1. wolframite-type gallium tantalate (P2/c): GGA-PBEsol E_form -2.53 eV per atom
2. GaPd (Pm-3m): MVS calculated electronic band gap 0.00 eV
3. cubic perovskite AgF3Ni (Pm-3m): mBJ electron effective mass 0.60 m0
4. Hf2In4O12Sn (P1): GGA-PBEsol atomic volume 12.2 Å³/atom
5. Pd2Pt5Zn (I4/mmm), +2.4% (100) biaxial strain: GGA-PBEsol near-Fermi-level density of states (DOS, window half-width ≈ 0.2 eV) 1.007 states/eV per atom, strain-induced change in total energy 10.70 meV/atom, mean in-plane stress σ_∥ (positive = tensile) 4.567 GPa
6. ordered In0.875Ga0.125Se0.5S0.5 (P3m1), at 0.5 GPa: r2SCAN+D3(BJ) directionally averaged hole effective mass (harmonic mean) 0.311 m0
7. FeNi9Pd2 (P4/mmm): TM magnetic moment per atom 0.79 Bohr magnetons per atom
8. AlFe2Si (Fm-3m): GGA-PBEsol density 6.473 g cm⁻³, average nearest-neighbor distance 2.404 Å, lattice constant a 5.552 Å, mean distance d_avg of the 8 nearest atoms from the Al site 2.404 Å
9. silver metagermanate (Imm2): HSE (remark: doubtful: it relaxed to a cell whose proportions differ from the given one's by over 8%) calculated lowest direct band-gap energy E_dir 1.459 eV
10. Fe6Sc2N (P4/mmm), on the lattice of Fe6Ga2N: LDA magnetic moment per atom 0.83 Bohr magnetons per atom
11. AsBaPt2 (I-42d): r²SCAN E_form -0.90 eV per atom
12. CdGeTe (P3m1): LDA B_0 48 GPa
13. AsIr2S2Sb (P2_1), [100]–[010] shear strain: +6.75%: DSH calculated lowest direct band-gap energy E_dir 2.143 eV
14. aluminium arsenate (C222_1), biaxially strained by -3% in the (001) plane, cell otherwise fixed: r²SCAN electron effective mass 0.52 m0
15. C24H14N2O2Te2 (P21/c): rVV10 (remark: doubtful: two programs disagree under rVV10) electron effective mass 4.89 m0
16. Ge4HfNi4Zr2 (Immm): PET-OMat-S (machine-learned potential) G_Hill 77.75 GPa, Young's modulus E in the Hill approximation 198.9 GPa, ν (Hill average) 0.279, aggregate compressional wave velocity V_P 5.363 km/s, polycrystalline transverse sound velocity 2.969 km/s, Debye temperature from elastic constants 397.8 K
17. Al4Ge2La3 (C2/m): GGA-PBEsol (remark: without LO-TO splitting) highest Γ-point phonon frequency 422 cm^-1
18. Co4CuIn3 (P3m1): r²SCAN E_form 0.36 eV per atom
19. LuPY (P4/nmm): PET-OMAD-S (machine-learned potential) lowest zone-centre optic mode frequency (negative when imaginary) 84.37 cm^-1
20. AlC2Ta2Zr3 (P3m1): GGA-PBEsol (remark: without LO-TO splitting) highest Γ-point phonon frequency 641 cm^-1
21. SnVS4 (R3m): PBEsol+DMFT largest long-lived d-shell local moment in the paramagnetic state 0.665 μ_B, largest equal-time local magnetic moment of any d shell 1.878 μ_B, mass enhancement factor 1.598
22. rutile VO2 (P42/mnm), -2.25% uniaxial strain along [110], other dimensions held: r²SCAN average nearest-neighbor distance 1.893 Å, shortest O–X distance (X in the first shell) 1.880 Å, maximum first-shell O–neighbour separation r_max 1.924 Å
23. tellurium trioxide (P-42_1c): r2SCAN+D3(BJ) median energy of optical transitions 5.881 eV
24. Cu3Mg2Si (R-3m): r²SCAN density 5.303 g cm⁻³, average nearest-neighbor distance 2.560 Å, lattice constant a 4.973 Å, lattice parameter c 11.73 Å, mean distance d_avg of the 12 nearest atoms from the Cu site 2.668 Å